DFT results

Gd2GaAsO7 (space group Imma) by DFT (r2SCAN) => ρ 7.47 g/cm3, cohesive energy E_c 5.73 eV/atom
low-temperature tetragonal La2CoO4 (112) by DFT (r2SCAN) => surface energy γ 1.0 J m-2
BiCd2O2(AsO4) (space group Cmc21) by DFT (r2SCAN) => shear modulus 27 GPa, modulus of elasticity in tension 71 GPa
LiSc2O3 (space group Cmmm) by DFT (r2SCAN) => electron-phonon resistivity at 300 K 23 micro-ohm cm
Mg2ZnTe3 (space group Cc) by perturbation theory (r2SCAN) => electronic relative permittivity ε_el provided to AMSET 5.8
KLiSn (space group I4/mmm) by DFT (r2SCAN) => shear modulus 11 GPa, modulus of elasticity in tension 27 GPa
Ca3Cu6Ga5 (space group Immm) by phonons alone in r2SCAN, at 300 K => electron mean free path λ at 300 K (r2SCAN) 5.9 nm
cristobalite-type BPO4 (space group I-4) by DD-r2SCANH => theoretical E_gap 12.1 eV